Calculated properties

Sn substituting for Ge in Ca3PdGa3Ge2 in P31m (1 in 6) was studied in SOGGA, where its substitution energy E_sub equals 0.31 eV.
Zr_Ti in CuMoTi in P4/nmm, no. 129 (1-in-8 replacement) was studied in DFT (PBEsol), where its substitution energy E_sub equals 0.34 eV.
In_Zn in ZnKSb in P-6m2, no. 187 (1-in-8 replacement) was studied in r²SCAN+D3(BJ), where its substitution energy E_sub equals 0.78 eV.
Hg_Au in NiAuSb in F-43m, no. 216 (1-in-8 replacement) was studied in DFT (r2SCAN) (remark: doubtful), where its substitution energy E_sub equals 0.27 eV.